ordered Cd0.25Hg0.5Zn0.25Te in P-42m, #111, Ag-on-Zn substitution (AgZn), substitution level 1/4 by LDA (remark: doubtful: it includes the strain energy of another functional's geometry) → substitution energy 0.97 eV